Computed values

Formula	Space group	Case	Theory	Remark	Vacuum work function [eV]	measured
rock-salt yttrium monosulphide	-	(001) face, 16.4-Å-thick slab	DFT (LDA)	-	2.74	-
TiGeSi	C2/c	(010) face, 16.7-Å-thick slab	DFT-PBE	-	4.51	-
palladium monoselenide	P63/mmc	(11-20) face, 7.6-Å-thick slab	BLYP	-	4.85	-
VCoSi	F-43m	(110) face, 5.7-Å-thick slab	DFT (LDA)	-	4.72	-
NaMoO2	R-3m	(11-20) face, 7.1-Å-thick slab	DFT-PBEsol	-	2.46	-
rock-salt TiN	Fm-3m	(001) surface, 14.9 Å film	rev-vdW-DF2	-	3.19	TiN (Fm-3m): work function = 3.74 eV (approximate value)
VPtNi	Imm2	(110) face, 8.7-Å-thick slab	DFT-PBE	-	5.00	-
VW3	Cmmm	(010) face, 6.7-Å-thick slab	DFT (LDA)	-	4.87	-
Pd2Ni3	-	(100) slab, approx. thickness: 7 Å, orientation: {211} (parent cubic basis), substitution: Au for outermost Pd	DFT-PBE	-	4.85	-
carbon	-	substitutional B in a sheet, substituted fraction x = 1/54	r2SCAN+D3(BJ)	doubtful	4.74	-
Hf2Pd	I4/mmm	(110) face, 11.5-Å-thick slab	DFT-PBEsol	-	3.96	-
C49 HfSi2	Cmcm	(001) surface, 9.1 Å film	DFT-PBE	-	4.47	HfSi2 (Cmcm): work function = 4.51 eV (298 K)